First-principles data

Pb₂Si₃ (space group C2/m, monoclinic), on the lattice of Sn2Si3 by PBEsol => DOS near EF (about ±0.2 eV) 0.111 states/eV per atom
Al5Si (space group P-62m) by MS0 => DOS near EF (about ±0.2 eV) 0.448 states/eV per atom